Computed values

[rev-vdW-DF2] cyclo[C(CH3)CH2CH2CH2CH]* on Ru(0001): zero-point energy change on adsorption = -0.08 eV, net Bader charge on the adsorbate = -0.24 e, work function change on adsorption (one adsorbate per 1.02 nm²) = -1.17 eV, highest harmonic wavenumber of the adsorbate = 2993 cm-1
[rev-vdW-DF2] adsorbed CF2O on Mo(110) (remark: some starts fell apart, so it may be short-lived): zero-point energy change on adsorption = -0.05 eV, net Bader charge on the adsorbate = -1.23 e, work function change on adsorption (one adsorbate per 1.12 nm²) = 0.32 eV, highest harmonic wavenumber of the adsorbate = 917 cm-1
[rev-vdW-DF2] adsorbed SiH2Cl2 on Rh(211): zero-point energy change on adsorption = 0 eV, net Bader charge on the adsorbate = 0.05 e, work function change on adsorption (one adsorbate per 1.07 nm²) = -0.76 eV, highest harmonic wavenumber of the adsorbate = 2189 cm-1
[rev-vdW-DF2] CH3NC(CH3)NCH2 adsorbed on Ir(111): zero-point energy change on adsorption = 0.09 eV, net Bader charge on the adsorbate = -0.31 e, work function change on adsorption (one adsorbate per 1.03 nm²) = -1.65 eV, highest harmonic wavenumber of the adsorbate = 3068 cm-1
[rev-vdW-DF2] cyclo[CH(SiI3)CHCHCHCH] on Si-terminated tetragonal MoSi2(112): zero-point energy change on adsorption = 0.02 eV, net Bader charge on the adsorbate = -1.07 e, work function change on adsorption (one adsorbate per 1.24 nm²) = -0.20 eV, highest harmonic wavenumber of the adsorbate = 3111 cm-1